DFT results

TaLaBa$_2$O$_6$ (C2/m) was studied in r2SCANh, where its calculated E$_g$^dir equals 5.07 eV, its theoretical density equals 7.12 g/cm³ and its decomposition energy ΔE$_d$ (compound minus competing phases) equals -31 meV atom⁻¹.
Within PBE0, PbBaF$_4$ (Pmn2$_1$) (spin polarisation off) is found to have a calculated E$_g$^dir of 6.80 eV and a theoretical density of 6.67 g/cm³.
Within r²SCAN, CuMn$_2$LiAs$_2$ (P4$_2$22) is found to have an atomic volume of 17.0 A^3/atom.
Within r2SCAN with independent particles and HSE06's gap, at 589 nm, Zn$_3$Li$_2$NaP$_3$ (R3m) (gap: HSE06, wavelength: 589, thickness: 500) is found to have a n at 589 nm of 3.41 and a birefringence Δn at 589 nm of 0.169.
AlLiTe$_2$ (P$\bar{4}$m2) was studied in HSEsol, where its magnetic moment per atom equals 0.00 μB/atom.
Within r2SCAN+rVV10, Sr$_2$SiS$_4$ (P2$_1$) is found to have a theoretical density of 3.26 g/cm³ and a cohesive energy per atom of 4.84 eV/atom. In the lab, Sr2SiS4 (monoclinic, P21/m) shows a density of 3.23 g/cm³ (X-ray density).
Ba2Cu2ThSe5 (C2/m) was studied in r²SCAN, where its r2SCAN electronic dielectric constant equals 6.95.
Within r2SCAN+rVV10, CsLaCuTe3 (Cmcm) is found to have an atomic volume of 36.5 A^3/atom.
GaMgAgTe$_3$ (Cm) was studied in HSE, where its calculated E$_g$^dir equals 1.05 eV.
Within r²SCAN, WTi$_2$C$_3$ (R$\bar{3}$m) is found to have an atomic volume of 10.1 A^3/atom.
Within r²SCAN, U$_2$BN (P2$_1$/m) is found to have an atomic volume of 14.2 A^3/atom.
Sn$_2$CsO$_3$F$_3$ (F$\bar{4}$3m) was studied in r²SCAN, where its magnetic moment per atom equals 0.00 μB/atom.
Sr$_2$C$_2$S (C2/m) was studied in r²SCAN, where its magnetic moment per atom equals 0.00 μB/atom.
Within r2SCAN+U+rVV10, Pt$_3$MnO$_7$ (R$\bar{3}$) is found to have a largest site-resolved magnetic moment of 3.99 μB, a magnetization of 0.00 T and a min(E$_{non}$-FM) − E$_{FM}$ of -11.1 meV per magnetic atom.
α-GaLiO$_2$ (R$\bar{3}$m) was studied in r²SCAN, where its theoretical density equals 5.13 g/cm³ and its cohesive energy per atom equals 4.70 eV/atom. Experiment gives GaLiO2 (orthorhombic, class 2mm, Pna21) a density of 4.19 g/cm³.
Within r²SCAN, CaCu2H2 (P6/mmm) is found to have a theoretical density of 4.83 g/cm³, a cohesive energy per atom of 3.01 eV/atom and a DOS(E$_F$) of 0.233 per eV per atom.
Mo$_3$InS$_3$ (P6$_3$/m) was studied in r²SCAN, where its magnetic moment per atom equals 0.00 μB/atom.
rhombohedral CsGeBr$_3$ was studied in HSE, where its calculated electronic band gap equals 1.53 eV.
Within r²SCAN, BiGaO3 (P4mm) is found to have an atomic volume of 12.8 A^3/atom.
Zr5Cu3 (P63/mcm) was studied in r²SCAN, where its largest site-resolved magnetic moment equals 0.19 μB, its magnetization equals 0.11 T, its absolute spin polarisation at the Fermi level equals 7 % and its min(E$_{non}$-FM) − E$_{FM}$ equals 4 meV per magnetic atom.
Within r2SCAN+rVV10, Mn$_2$BeCs$_2$Te$_4$ (P4$_2$/mcm) is found to have a theoretical density of 4.89 g/cm³, a decomposition energy ΔE$_d$ (compound minus competing phases) of 32 meV atom⁻¹ and a cohesive energy per atom of 3.35 eV/atom.
Within r²SCAN, AgAs2O6 (P3112) is found to have an atomic volume of 11.1 A^3/atom.
Within HSE, LuLiTe$_2$ (P$\bar{3}$m1) is found to have a calculated E$_g$^dir of 2.75 eV, a theoretical density of 6.56 g/cm³ and a decomposition energy ΔE$_d$ (compound minus competing phases) of -42 meV atom⁻¹.
BaCuScSe3 (Cmcm) was studied in HSE, where its calculated electronic band gap equals 1.44 eV.